Calculated properties

IrCo$_3$Nb$_4$ (I4/mmm) (-1.5% uniaxial strain along [110]) was studied in PET-MAD-S 1.6 (machine-learned potential), where its strain-induced change in total energy equals 0.316 meV/atom and its σ$_{uniaxial}$ (tensile > 0) equals -0.574 GPa.
Within MACE-MPA-0 (machine-learned potential), SrSb$_2$SnO$_6$ (R3) is found to have a mean atomic volume of 18.1 Å³/atom.